Simulation summary

* Ir(111) on Nb2O5(110) (B-type pentoxide structure): r²SCAN+rVV10 (remark: this method failed a lab check: a work of adhesion's change between two substrates) separation work 1.28 J m-2, interfacial work of adhesion (bounded above by 2γ of the metal) 1.28 J m-2, equilibrium wetting angle θ_eq 124 degrees
* Pm-3m ScPd3(110) on Pna21 MgGeN2(010): r²SCAN+rVV10 (remark: this method failed a lab check: work of separation) ideal work of separation (W_sep) 2.38 J m-2
* B6O(01-12) on InGaN2(010) [wurtzite (10-10)]: r²SCAN+rVV10 ideal work of separation (W_sep) 3.11 J m-2, closest atomic contact across the interface 1.46 Å, interface dipole 0.64 eV
* Sc2O3(110) with an Ag(111) overlayer: r²SCAN+rVV10 (remark: this method failed a lab check: a work of adhesion's change between two substrates) separation work 0.83 J m-2, interfacial work of adhesion (bounded above by 2γ of the metal) 0.83 J m-2, equilibrium wetting angle θ_eq 109 degrees
* TaC(001) with an Au(001) overlayer: r²SCAN+rVV10 separation work 2.07 J m-2, interfacial work of adhesion (bounded above by 2γ of the metal) 2.07 J m-2, equilibrium wetting angle θ_eq 61 degrees, equilibrium interface separation d_eq 2.39 Å
* GaSe(0001) [P63/mmc] on CaHCl(001): r²SCAN+rVV10 ideal work of separation (W_sep) 0.18 J m-2, closest atomic contact across the interface 3.53 Å, interface dipole 0.05 eV
* Sr2ZnN2(001) on GeSe(100): r²SCAN+rVV10 ideal work of separation (W_sep) 0.69 J m-2, closest atomic contact across the interface 3.22 Å, interface dipole -2.24 eV
* hexagonal La(0001) on Cu3Sn(100): r²SCAN+rVV10 ideal work of separation (W_sep) 2.28 J m-2, closest atomic contact across the interface 2.89 Å, work function of La minus that of Cu3Sn -1.37 eV
* BeTe(111)B on rhombohedral InSe(0001): r²SCAN+rVV10 ideal work of separation (W_sep) 0.43 J m-2, closest atomic contact across the interface 2.28 Å, interface dipole 1.05 eV
* NbP(103) on Ti5Si3(10-10): r²SCAN+rVV10 ideal work of separation (W_sep) 3.87 J m-2, closest atomic contact across the interface 2.34 Å, work function of NbP minus that of Ti5Si3 1.34 eV
* I4/mmm Ba2ZnN2(110) on Imma Zn2SnO4(001) [spinel (100)]: r²SCAN+rVV10 ideal work of separation (W_sep) 2.02 J m-2, closest atomic contact across the interface 1.99 Å
* MgPdF6(01-12) on rhombohedral LaAlO3(0001): r²SCAN+rVV10 ideal work of separation (W_sep) 1.49 J m-2, closest atomic contact across the interface 1.76 Å, interface dipole 2.14 eV
* TeO2(100) with a Pt(001) overlayer: r²SCAN+rVV10 (remark: this method failed a lab check: a work of adhesion's change between two substrates) separation work 0.91 J m-2, interfacial work of adhesion (bounded above by 2γ of the metal) 0.91 J m-2, equilibrium wetting angle θ_eq 129 degrees
* P63/mmc Sr(10-10) on R-3m Cs2O(0001): r²SCAN+rVV10 (remark: this method failed a lab check: work of separation) ideal work of separation (W_sep) 0.19 J m-2
* Cr3C2(001) on Pd7Se2(001): r²SCAN+rVV10 ideal work of separation (W_sep) 3.68 J m-2, closest atomic contact across the interface 2.17 Å, work function of Cr3C2 minus that of Pd7Se2 -0.17 eV
* hexagonal GaN(11-20) on LaInO3(110): r²SCAN+rVV10 ideal work of separation (W_sep) 1.99 J m-2, closest atomic contact across the interface 1.86 Å, interface dipole 1.13 eV